Simulation summary

O-covered (14.3 atoms/nm²), Al/Co-terminated CoAl(110) surface with one N adatom added, 0.91 nm² of surface per periodic cell / rev-vdW-DF2 (remark: the surface itself rearranges; the layer rearranges into a lower form than its reference; an adsorbed state may be short-lived; may include a further rebuilding of the surface; the layer is metastable) / nearest-neighbour N_ads–Co_surf distance 1.79 Å / nearest-neighbour N_ads–Al_surf distance 2.01 Å